Simulation summary

[DFT (r2SCAN)] La3Ni2Si3(001) slab (Cmcm), 7.6 Å film: workfunction = 3.8 eV
[DFT (r2SCAN)] WPtNi2 (I-4m2), (100) surface, 3.6 Å film: workfunction = 5.1 eV
[hybrid DFT (HSE06)] BaY4In5(110) slab (P4/mmm), 10.7 Å film: workfunction = 3.3 eV
[DFT (LDA)] UFe2Si2(100) slab (I4/mmm), 3.9 Å film (remark: doubtful): workfunction = 4.6 eV
[r²SCAN+D4] MgIn2Ga(110) slab (I-4m2), 8.8 Å film: workfunction = 4.1 eV
[hybrid DFT (HSE06)] Pt5Cu(100) slab (C2/m), 11.6 Å film: workfunction = 5.9 eV
[mBEEF] Mo6Cr7(10-11) slab (R-3m), 4.1 Å film (remark: doubtful): workfunction = 4.2 eV
[r²SCAN+rVV10] FeCo5Al6(010) slab (Cmmm), 12.0 Å film: workfunction = 4.9 eV
[DFT (r2SCAN)] Ti4CoAl3(010) slab (Cm), 7.5 Å film: workfunction = 3.7 eV
[hybrid DFT (HSE06)] CoCu2Al(11-20) slab (R3m), 6.5 Å film (remark: doubtful): workfunction = 4.2 eV
[DFT-PBEsol] YPtAg(010) slab (Cmcm), 14.3 Å film: workfunction = 2.7 eV
[MS-B86bl] Y3AgZn2(101) slab (P4/mmm), 6.7 Å film: workfunction = 3.2 eV
[vdW-DF3-opt1] CaZrIr2Al(100) slab (I-4m2), 8.4 Å film: workfunction = 3.8 eV
[SOGGA] Hf6AuAs2(10-10) slab (P-62m), 12.8 Å film: workfunction = 3.9 eV
[hybrid DFT (HSE06)] La3Zn2Al, (110) film, about 13 Å thick: workfunction = 3.1 eV
[hybrid DFT (HSE06)] ZrNi2Si2(100) slab (P4/nmm), 7.6 Å film: workfunction = 4.3 eV